First-principles data

Task: estimate the RPBE//r²SCAN+rVV10 result for the reaction SiH4(g) → SiH3* + H* (dissociative adsorption; SiH3 goes to the Si rest atom and H to the Si adatom) at an adatom and the nearest rest atom (bare Si and bare Si) on clean Si(111)-2x2, adatom model (1.54 nm² cell) (remark: not checked against measurements).
Answer: E_ads before reaction (negative = bound) 0.13 eV and E(product) − E(separated reactants) -1.34 eV

Task: estimate the rev-vdW-DF2 result for cyclo-CH2CH2CH2CH2CH2CH2CH2CH adsorbed on Ir(211).
Answer: net Bader charge of the adsorbate -0.04 e, change in work function due to adsorption of one adsorbate per 1.09 nm² -0.96 eV and highest harmonic vibrational frequency of the adsorbate 2971 cm⁻¹

Q: What does rev-vdW-DF2 give for a layer of adsorbed (CH3)3CN on N-terminated ε-TaN(10-11) (1.12 nm² cell)?
A: The φ (coverage 0.9 nm⁻²) is 3.80 eV, the adsorbate Bader charge, averaged over the adlayer, at 0.9 adsorbates/nm² is -1.03 e, the φ (coverage 1.8 nm⁻²) is 3.64 eV, the adsorbate Bader charge, averaged over the adlayer, at 1.8 adsorbates/nm² is -0.98 e, the φ (coverage 2.7 nm⁻²) is 3.42 eV and the adsorbate Bader charge, averaged over the adlayer, at 2.7 adsorbates/nm² is -0.99 e.

Q: What does HSE06 on r²SCAN+rVV10 geometries give for Hf0.5Zr0.5O2:Ge (Pca2₁, Ge on 6.25% of cation sites) ((001) film at -3% biaxial strain, one quasi-random Hf15Zr15Ge2O64 cell, uniform polarization reversal through the tetragonal structure) (remark: not checked against measurements)?
A: The switching barrier Eb is 67.0 meV per formula unit.

Task: estimate the HSE06 hybrid DFT result for a complex of Mg at the Zn position and a Zn vacancy defect in B4 OZn (charge -1, spin 1/2, about Cs symmetry, nucleus: Zn with 4 O at 1.96 to 1.99 Å, 4.81 Å from the atom with the most spin, mean of 2 alike) (remark: the isotropic part lacks core polarization).
Answer: ⁶⁷Zn isotropic hyperfine interaction A_iso -1.45 MHz and Zn-67 anisotropic HFCC A_dip (A∥ = A_iso + 2A_dip) 0.30 MHz

Task: estimate the HSE06 hybrid DFT result for an N vacancy near the interface of pseudomorphic Al0.25Ga0.75N on GaN(0001) (6.2 Å into the GaN from interface 2, the N face, (000-1), of GaN against Al0.25Ga0.75N, at a site bonded to 4 Ga, Fermi level at the VBM of GaN, against N2 molecules) (remark: one site in one model; not checked against measurements).
Answer: formation energy of the +3 charge state 0.18 eV, formation energy of the +2 charge state 0.67 eV, formation energy of the +1 charge state 1.08 eV, formation energy of the 0 charge state 4.18 eV and formation energy of the -1 charge state 7.35 eV

Q: What does optB88-vdW//rev-vdW-DF2 give for RuCl2(CO)(ads) on Cl-precovered Ru(0001) with an Cl areal density of 5.9 × 10^14 cm⁻² (1.02 nm² cell) (remark: the same calculation in rev-vdW-DF2 missed its lab check on clean surfaces; an adsorbed state may be short-lived)?
A: The ΔE_form, energy zero set by solid Ru and CH4, H2O, HCl and H2 gases is 0.76 eV and the adsorption energy relative to that on the clean surface (positive = destabilized) is 1.47 eV.

Task: estimate the transition-state theory on ωB97M-V//r²SCAN+rVV10 result for tricarbonyl(trimethylenemethane)ruthenium adsorbed on a full inhibitor layer of (dimethylamino)trimethylsilane (bound by SiMe3(NMe2) + H* → SiC3H9* + C2H7N; 2.5 per nm²) on amorphous HfO2 with 6.7 OH/nm² (1.19 nm² cell, gas at 10 Pa) (remark: not checked against measurements; one patch of a glass that a learned potential made; with estimated vibrations).
Answer: log10 θeq of the intact molecule at 250 °C, neglecting reactions -6.6

Task: estimate the r2SCAN meta-GGA result for a complex of Ga at the Si position and a H interstitial defect in alpha-quartz O2Si (net spin 1 μB at charge -1 and 0 μB at charge -2, in a metastable form at charge -1) (remark: one charge is never the lowest (negative U); the pair isn't bound at some charges; one vibration describes it poorly; such values missed their lab check).
Answer: SHR in charge state -1, from the geometry of charge state -2 61, effective phonon frequency ħΩ for charge state -1 in the -1/-2 configuration coordinate diagram 33 meV, SHR in charge state -2, from the geometry of charge state -1 39, effective phonon frequency ħΩ for charge state -2 in the -1/-2 configuration coordinate diagram 59 meV and emission linewidth at 0 K for hole capture by the -2 charge state 0.67 eV

Q: What does r²SCAN-D4/SMD//B3LYP-D4 give for the reaction of HOCl with Si(OH)(SiH3)3 in water to give HCl and Si(OH)(SiH3)2(OSiH3) (undissociated molecules at 1 mol/L in pure water, no explicit solvent) (remark: checked against only a few measurements)?
A: The free-energy change ΔG from reactants to products at 25 °C is -421.9 kJ/mol.

Task: estimate the HSE06 on r²SCAN geometries result for a Zn atom (bonded to 4 O; 2.38 Å from the defect) at interstitial H (charge -1; as H on metal; nearest metals In at 1.8 Å, In at 2.2 Å, Zn at 2.4 Å, In at 2.5 Å and In at 3.1 Å) in amorphous InGaZnO_x (In/Ga/Zn molar ratio 4/2/3) (remark: such values missed their lab check; a learned potential made the glass; usually not the lowest form at this charge; the sign means little, as η is near 1).
Answer: zinc-67 quadrupolar coupling C_Q -21.0 MHz

Q: What does HISS + transition-state theory with a kT/h prefactor give for a Si dangling bond (backed by two Si and one Ge, a centre of the Pb family) near the interface of SiO2/Si0.75Ge0.25(001) strained to Si (0.9 Å into the Si0.75Ge0.25 from interface 1, total charge +1, reaction: Si-H + H in a bond of the channel → bare Si + H2) (remark: one path at one site in one model; the same calculation in HSE06 missed its lab check)?
A: The log10 k_−1 (k_−1 in s⁻¹, reverse step, ZPE-corrected) at 125 °C is 5.4 and the log10 k_−1 (k_−1 in s⁻¹, reverse step, ZPE-corrected) at 400 °C is 8.7.

Q: What does CCSD(T)//PBE0-D3(BJ) give for the gas-phase reaction MoF5(OiPr) → MoF5 + OiPr (remark: not checked against measurements)?
A: The BDE_298 is 286.7 kJ/mol.

Q: What does r2SCAN meta-GGA give for an In atom (bonded to 6 O; 3.55 Å from the defect) at an O vacancy (charge 0; the missing O was bonded to 2 In and 2 Zn; nearest metals Zn at 1.8 Å, In at 1.9 Å, Zn at 2.2 Å, In at 2.5 Å and In at 2.9 Å) in amorphous InGaZnO_x (In/Ga/Zn molar ratio 2/1/2) (remark: such values missed their lab check, which had only other elements; a learned potential made the glass; it may ionize in a larger cell)?
A: The C_Q(¹¹⁵In) is 139 MHz and the asymmetry parameter η of the electric field gradient tensor is 0.79.

Q: What does r2SCAN meta-GGA give for a Ga atom (with a share of the trapped electrons; neighbours O at 1.87, 1.88 and 1.92 Å; nearest metal Ga at 2.57 Å; 1.5 Å from the defect) at an O vacancy (charge 0; the missing O was bonded to 2 Ga and 2 Zn; nearest metals Ga at 1.5 Å, Ga at 1.6 Å, Zn at 2.5 Å, Zn at 3.3 Å and Zn at 3.6 Å) in amorphous InGaZnO4 of low density (5.24 g/cm³) (remark: such values missed their lab check; a learned potential made the glass)?
A: The C_Q (e²qQ/h) of ⁷¹Ga is 20.8 MHz and the asymmetry parameter η of the electric field gradient tensor is 0.67.

Q: What does r2SCAN meta-GGA give for substitutional F on the O site in amorphous Ga-Zn-O (Ga:Zn = 2:1) (at an O site originally bonded to Ga at 1.84 Å, Ga at 1.86 Å, Ga at 1.87 Å) (remark: a learned potential made the glass; not checked against measurements; one site in one model)?
A: The O vacancy filling energy relative to ½F2 (q = 0 empty, q = +1 filled, EF at the CBM, negative if exothermic) is -4.18 eV and the O vacancy filling energy relative to ½F2 (q = +2 empty, q = +1 filled, EF at the CBM, negative if exothermic) is -5.50 eV.

Q: What does B2GP-PLYP-D3(BJ)//ωB97X-D3(BJ) give for the gas-phase dissociative electron attachment e⁻ + TiCpBr → TiBr⁻ + Cp (remark: not checked against measurements)?
A: The thermochemical onset at 0 K is 3.54 eV.

Q: What does PBEsol on r²SCAN+rVV10 geometries give for a short-circuited capacitor of tetragonal P4mm BaTiO3(001) with VN(001) electrodes (17 cation planes thick, ending in TiO2, rock-salt VN strained to fit the film, abrupt single-domain model) (remark: the same calculation in r2SCAN+rVV10 missed its lab check; carriers spilled into the film in r2SCAN+rVV10, so barriers and fields reflect a pinned band edge, not the interface; includes any change in the interface's bonding)?
A: The electron barrier with polarization pointing away from the electrode minus that with it pointing toward the electrode is 0.10 eV.

Q: What does RPBE//rev-vdW-DF2 give for C2H4* on Co/Si-terminated CoSi2(110) (remark: the same calculation in rev-vdW-DF2 missed its lab check on binding energies)?
A: The harmonic-oscillator adsorption free energy at 10 Pa, 200 °C is 0.42 eV, the harmonic-oscillator adsorption free energy at 10 Pa, 300 °C is 0.68 eV and the harmonic-oscillator adsorption free energy at 10 Pa, 400 °C is 0.93 eV.

Task: estimate the rev-vdW-DF2 result for a 3-layer stack of WS2 in AbA BcB CaC stacking (sites lettered from the bottom, anions in capitals) (remark: not checked against measurements).
Answer: ΔV (electrostatic potential averaged over atomic sites, layer 2 − layer 1, counted from the bottom) -52.4 mV and ΔV (electrostatic potential averaged over atomic sites, layer 3 − layer 2, counted from the bottom) -68.8 mV

Q: What does scalar-relativistic ωB97M-V give for the argon–copper neutral-atom pair in isolation (lowest electronic state found, head-on collision, by centre-of-mass energy) (remark: not checked against measurements)?
A: The closest-approach distance at 1 eV is 1.973 Å, the closest-approach distance at 3 eV is 1.712 Å, the closest-approach distance at 10 eV is 1.445 Å, the closest-approach distance at 30 eV is 1.198 Å, the closest-approach distance at 100 eV is 0.919 Å and the closest-approach distance at 300 eV is 0.700 Å.

Q: What does binary-encounter-Bethe (BEB) theory on Hartree-Fock orbitals with an ωB97M-V threshold give for gaseous InMe2(NC4H8) (name: dimethyl(pyrrolidino)indium) (remark: not checked against measurements)?
A: The Maxwellian electron-impact ionization rate coefficient at Te = 2 eV is 8.8e-16 m³/s, the Maxwellian electron-impact ionization rate coefficient at Te = 3 eV is 5.6e-15 m³/s, the Maxwellian electron-impact ionization rate coefficient at Te = 5 eV is 3.2e-14 m³/s and the Maxwellian electron-impact ionization rate coefficient at Te = 10 eV is 1.6e-13 m³/s.

Q: What does PBEsol on r²SCAN geometries give for a Zn interstitial defect in TiC (titanium carbide) in Fm-3m, cubic (remark: not checked against measurements; it pushes an atom of C off its site)?
A: The Zn defect formation energy (reference: elemental bulk Zn) is 5.64 eV.

Task: estimate the r²SCAN+rVV10 result for AlN (wurtzite), La content 16.7% of cation sites ((0001) film at -2% biaxial strain, one quasi-random Al40La8N48 cell, uniform polarization reversal through the layered hexagonal structure).
Answer: transition-state cell volume normalised by the number of cation sites 24.29 Å3, axial ratio c/a at the transition state 1.744 and calculated band-gap energy (at the transition state) 1.98 eV

Task: estimate the transition-state theory with Eckart tunneling on PW6B95-D3(BJ)//ωB97X-D3(BJ) result for the MoOCl3 + HCl abstraction channel of the gas-phase H + MoOCl4 reaction (remark: not checked against measurements).
Answer: log10 of the bimolecular rate constant in cm³/(molecule·s) at 100 °C (high-pressure limit) -9.7, log10 of the bimolecular rate constant in cm³/(molecule·s) at 200 °C (high-pressure limit) -9.7, log10 of the bimolecular rate constant in cm³/(molecule·s) at 300 °C (high-pressure limit) -9.7 and log10 of the bimolecular rate constant in cm³/(molecule·s) at 400 °C (high-pressure limit) -9.7

Q: What does harmonic transition-state theory on optB88-vdW//rev-vdW-DF2 give for the surface reaction SiH3Cl_ads → SiH3_ads + Cl_ads on C54-type TiSi2(131) terminated by both Si and Ti atoms (axis convention a < b < c) (remark: the same calculation in rev-vdW-DF2 missed its lab check on barriers; it probably has a faster way to split)?
A: The log10 of the forward rate coefficient in s⁻¹ at 200 °C is 10.8, the log10 of the forward rate coefficient in s⁻¹ at 300 °C is 11.1, the log10 of the forward rate coefficient in s⁻¹ at 400 °C is 11.4, the log10 of the backward rate constant in site⁻¹ s⁻¹ at 300 °C and unit coverages is 1.3 and the log10 γ at 300 °C, γ = reaction probability per gas-surface collision is 0.0.

Q: What does r2SCAN meta-GGA give for Zr on Ga's site in zinc-blende GaAs in F-43m (charge +1)?
A: The isotropic on-site force constant of Zr is 13.0 eV/Å².

Q: What does r²SCAN+rVV10//rev-vdW-DF2 give for the reaction MoF6* + Si* → MoF5* + SiF* on Si-terminated Mo5Si3(110) (remark: the same calculation in rev-vdW-DF2 missed its lab check; the saddle is only one stage's, and another may be higher; DFT didn't follow the whole path)?
A: The energy barrier measured from the isolated adsorbed reactants is 0.99 eV.

Q: What does PBE0-D3(BJ)/SMD//B3LYP-D4 give for the aqueous cleavage of the Si-Ge bond of SiH2(OH)-Ge(SiH3)3 (a cluster model of SiGe) by HF (3 further explicit waters, etchant at 1 mol/L, associative path) (remark: this method missed its lab check; the change with temperature is unreliable; ωB97M-V's barriers for Ge and SiGe are far above those from measured etch rates)?
A: The log10 of the Eyring rate constant per bond (s⁻¹) at 80 °C and 1 M etchant is 3.2.

Task: estimate the ωB97M(2)//PBE0-D3(BJ) result for the gas-phase reaction Si(NMe2)(OH)3 → Si(NMe2)(OH)2 + OH (remark: not checked against measurements).
Answer: BDE_298 565.7 kJ/mol

Task: estimate the optB88-vdW//rev-vdW-DF2 result for the reaction H2O2* → 2 OH* on W(110) (remark: the same calculation in rev-vdW-DF2 missed its lab check; no saddle, as the path falls straight to the products; a reactant or product has no intact minimum).
Answer: top of the proposed energy profile, with the gas-phase reactant as the zero of energy -2.53 eV

Q: What does r²SCAN+rVV10 give for the reaction Cl* + H* → HCl(g) (recombinative desorption) at neighbouring atoms of two dimers in one row (Si-Cl and Ge-H) on otherwise hydrogen-terminated Si(001) 2x1 surface (2.36 nm² cell) (remark: not checked against measurements)?
A: The overall reaction energy, products separated is 2.86 eV, the ΔE_rxn (adsorbed products, before desorption) is 2.67 eV and the energy needed to release the adsorbed product into the gas phase is 0.19 eV.